[PBE0-D3(BJ)] gaseous Ca(dmp)2, dmp: 3-dimethylaminopropyl: central-atom-to-ligand Ca-C distance = 2.462 Å, central-atom-to-ligand Ca-N distance = 2.492 Å, IAO net atomic charge on the central calcium atom = 1.67 e, net Bader charge on the Ca center = 1.54 e